Simulation summary

Calculations on CH3CO* → CH3* + CO* on Ru(10-15) with harmonic transition-state theory on optB88-vdW//rev-vdW-DF2 (remark: the same calculation in rev-vdW-DF2 missed its lab check on barriers) yield a log10(k_f/s⁻¹) at 200 °C of 6.6, a log10(k_f/s⁻¹) at 300 °C of 7.9, a log10(k_f/s⁻¹) at 400 °C of 8.9 and a 300 °C reverse rate constant per site at unit coverages, log10(k/s⁻¹) of 1.2.
Calculations on the reaction RhO(hfac)* → Rh(hfac)* + O* on Rh(111) (hfac: hexafluoroacetylacetonate) with harmonic transition-state theory on optB88-vdW//rev-vdW-DF2 (remark: the same calculation in rev-vdW-DF2 missed its lab check on barriers) yield a log10(k_f/s⁻¹) at 200 °C of 7.8, a log10(k_f/s⁻¹) at 300 °C of 8.8, a log10(k_f/s⁻¹) at 400 °C of 9.5 and a 300 °C reverse rate constant per site at unit coverages, log10(k/s⁻¹) of 9.7.
Calculations on *CH2CHCCH → *CH2CHCC + *H over Mo(321) with harmonic transition-state theory on RPBE//rev-vdW-DF2 yield a log10(k_f/s⁻¹) at 200 °C of 4.6, a log10(k_f/s⁻¹) at 300 °C of 6.1, a log10(k_f/s⁻¹) at 400 °C of 7.2, a 300 °C reverse rate constant per site at unit coverages, log10(k/s⁻¹) of 3.8 and a log10 of the reaction probability per gas-surface collision at 300 °C of 0.0.
Calculations on the reaction BBB* → B2* + B* on Ir(111) with harmonic transition-state theory on rev-vdW-DF2 (remark: this method missed its lab check on barriers) yield a log10(k_f/s⁻¹) at 200 °C of 6.0, a log10(k_f/s⁻¹) at 300 °C of 7.2, a log10(k_f/s⁻¹) at 400 °C of 8.1 and a 300 °C reverse rate constant per site at unit coverages, log10(k/s⁻¹) of 6.2.